Simulation summary

Compound & System & Functional & Remark & Result \\
\hline
amorphous Ga-Zn-O with Ga:Zn = 5:1 & O atom (bonded to 2 Ga and 1 Zn; 3.99 Å from the defect) at interstitial H (charge -1; as a hydroxyl; nearest metals Ga at 2.3 Å, Ga at 2.5 Å, Ga at 2.6 Å, Zn at 2.7 Å and Ga at 2.9 Å) & r²SCAN & such values missed their lab check; a learned potential made the glass; metals trap two of the electrons & quadrupole coupling C_Q of ¹⁷O 4.67 MHz; field-gradient asymmetry η 0.69 \\
amorphous Ga-Zn-O with Ga:Zn = 1:1 & O atom (bonded to 1 Ga and 3 Zn; 2.77 Å from the defect) at interstitial H (charge -1; as H on metal; nearest metals Zn at 1.7 Å, Zn at 1.8 Å, Zn at 2.3 Å, Zn at 2.4 Å and Zn at 2.7 Å) & HSE06 on r2SCAN geometries & such values missed their lab check; a learned potential made the glass; usually not the lowest form at this charge; includes a lasting rearrangement of the glass & quadrupole coupling C_Q of ¹⁷O 3.63 MHz \\
amorphous In-Ga oxide (In:Ga = 3:1) & O atom (bonded to 3 In and 1 Ga at 2.04 to 2.27 Å), defect-free, quenched sample 5 & HSE06 on r2SCAN geometries & such values missed their lab check; a learned potential made the glass; the sign means little, as η is near 1 & quadrupole coupling C_Q of ¹⁷O -2.19 MHz \\
amorphous Ga-Zn-O with Ga:Zn = 2:1 & O atom (bonded to 2 Ga and 1 Zn; 3.15 Å from the defect) at an O vacancy holding one H (charge -1; as H on metal; the missing O was bonded to 3 Ga; nearest metals Ga at 1.2 Å, Ga at 1.8 Å, Ga at 2.8 Å, Ga at 2.9 Å and Zn at 3.5 Å) & HSE06 on r2SCAN geometries & such values missed their lab check; a learned potential made the glass; metals trap two of the electrons & quadrupole coupling C_Q of ¹⁷O 5.66 MHz \\
amorphous multicomponent oxide with In, Ga and Zn cations in a mole ratio of 3:2:1 & O atom (bonded to 3 In; 2.59 Å from the defect) at interstitial H (charge -1; as H on metal; nearest metals In at 1.9 Å, In at 1.9 Å, Zn at 2.3 Å, In at 2.7 Å and Ga at 3.3 Å) & HSE06 on r2SCAN geometries & such values missed their lab check; a learned potential made the glass; usually not the lowest form at this charge & quadrupole coupling C_Q of ¹⁷O 5.81 MHz \\
amorphous In-Zn-O with In:Zn = 2:1 & O atom (bonded to 2 In and 1 Zn; 3.21 Å from the defect) at an O vacancy (charge +2; the missing O was bonded to 2 In and 1 Zn; nearest metals In at 2.4 Å, Zn at 2.6 Å, In at 2.8 Å, In at 3.0 Å and In at 3.1 Å) & HSE06 on r2SCAN geometries & such values missed their lab check; a learned potential made the glass & quadrupole coupling C_Q of ¹⁷O 4.55 MHz \\
amorphous In-Ga-O with In:Ga = 2:1 & O atom (bonded to 2 In and 1 Ga; 3.79 Å from the defect) at interstitial H (charge -1; as H on metal; nearest metals Ga at 1.6 Å, In at 2.3 Å, In at 2.9 Å, In at 3.5 Å and In at 3.6 Å) & LAK on r2SCAN geometries & such values missed their lab check; a learned potential made the glass; usually not the lowest form at this charge; includes a lasting rearrangement of the glass & quadrupole coupling C_Q of ¹⁷O 5.09 MHz \\
amorphous multicomponent oxide with In, Ga and Zn cations in a mole ratio of 5:1:3 & O atom (bonded to 3 In and 1 Zn; 3.87 Å from the defect) at interstitial H (charge -1; as a hydroxyl; nearest metals In at 2.5 Å, In at 2.6 Å, In at 2.6 Å, Ga at 2.7 Å and Zn at 3.0 Å) & r²SCAN & such values missed their lab check; a learned potential made the glass; it may ionize in a larger cell; metals trap two of the electrons, and in HSE06 such forms are almost never as stable as charge +1; the sign means little, as η is near 1 & quadrupole coupling C_Q of ¹⁷O 2.13 MHz; field-gradient asymmetry η 0.99 \\
amorphous In-Ga-Zn oxide (In:Ga:Zn = 1:1:2) & O atom (bonded to 2 In and 2 Zn; 2.64 Å from the defect) at an O vacancy holding one H (charge +1; as H on metal; the missing O was bonded to 1 In, 1 Ga and 2 Zn; nearest metals Ga at 1.8 Å, Zn at 2.2 Å, In at 2.5 Å, Zn at 2.9 Å and Ga at 3.2 Å) & HSE06 on r2SCAN geometries & such values missed their lab check; a learned potential made the glass & quadrupole coupling C_Q of ¹⁷O -2.68 MHz \\
amorphous In-Ga-Zn oxide (In:Ga:Zn = 10:1:1) & O atom (bonded to 3 In; 3.18 Å from the defect) at an O vacancy with one H 3.6 Å away (charge -1; as H on metal; the missing O was bonded to 3 In and 1 Zn; the metals nearest to the vacant site are In at 1.7 Å, In at 2.0 Å, In at 2.3 Å, In at 3.5 Å and In at 3.9 Å) & LAK on r2SCAN geometries & such values missed their lab check; a learned potential made the glass; it may ionize in a larger cell; metals trap two of the electrons, and in HSE06 such forms are almost never as stable as charge +1 & quadrupole coupling C_Q of ¹⁷O 4.73 MHz \\
amorphous In-Ga-O with In:Ga = 1:1 & O atom (bonded to 2 In and 2 Ga; 3.06 Å from the defect) at an O vacancy with one H 3.3 Å away (charge -1; as H on metal; the missing O was bonded to 1 In and 2 Ga; the metals nearest to the vacant site are In at 1.5 Å, Ga at 1.7 Å, Ga at 2.7 Å, Ga at 3.5 Å and In at 3.7 Å) & r²SCAN & such values missed their lab check; a learned potential made the glass; metals trap two of the electrons, and in HSE06 such forms are almost never as stable as charge +1 & quadrupole coupling C_Q of ¹⁷O -2.55 MHz; field-gradient asymmetry η 0.75 \\
amorphous Ga2O3 & O atom (bonded to 4 Ga; 3.25 Å from the defect) at an O vacancy holding one H (charge -1; as H on metal; the missing O was bonded to 3 Ga; nearest metals Ga at 2.0 Å, Ga at 2.0 Å, Ga at 2.6 Å, Ga at 2.7 Å and Ga at 3.0 Å) & LAK on r2SCAN geometries & such values missed their lab check; a learned potential made the glass; metals trap two of the electrons & quadrupole coupling C_Q of ¹⁷O 2.33 MHz \\
amorphous In-Ga-O with In:Ga = 1:2 & O atom (bonded to 1 In and 2 Ga; 2.67 Å from the defect) at an O vacancy holding two H (charge +2; as one H on metal and a hydroxyl; the missing O was bonded to 2 In and 1 Ga; nearest metals Ga at 1.9 Å, In at 2.3 Å, In at 2.4 Å, In at 3.4 Å and Ga at 3.5 Å) & r²SCAN & such values missed their lab check; a learned potential made the glass; includes a lasting rearrangement of the glass & quadrupole coupling C_Q of ¹⁷O 5.63 MHz; field-gradient asymmetry η 0.41 \\
amorphous multicomponent oxide with In, Ga and Zn cations in a mole ratio of 5:1:6 & O atom (bonded to 1 In and 3 Zn; 3.69 Å from the defect) at an O vacancy (charge +2; the missing O was bonded to 2 In and 1 Ga; nearest metals Ga at 1.8 Å, In at 2.4 Å, In at 2.6 Å, Zn at 3.2 Å and In at 3.5 Å) & HSE06 on r2SCAN geometries & such values missed their lab check; a learned potential made the glass & quadrupole coupling C_Q of ¹⁷O 3.30 MHz \\
amorphous multicomponent oxide with In, Ga and Zn cations in a mole ratio of 2:3:1 & O atom (bonded to 1 In and 2 Ga at 1.82 to 2.22 Å), quenched sample no. 3, free of defects & HSE06 on r2SCAN geometries & such values missed their lab check; a learned potential made the glass & quadrupole coupling C_Q of ¹⁷O 5.34 MHz \\
amorphous Ga-Zn-O with Ga:Zn = 1:2 & O atom (bonded to 1 Ga and 2 Zn; 3.50 Å from the defect) at an O vacancy holding one H (charge -1; as H on metal; the missing O was bonded to 3 Ga; nearest metals Ga at 1.5 Å, Ga at 1.9 Å, Ga at 2.0 Å, Zn at 2.5 Å and Zn at 3.4 Å) & HSE06 on r2SCAN geometries & such values missed their lab check; a learned potential made the glass; it may ionize in a larger cell; metals trap two of the electrons, and in HSE06 such forms are almost never as stable as charge +1 & quadrupole coupling C_Q of ¹⁷O 5.96 MHz \\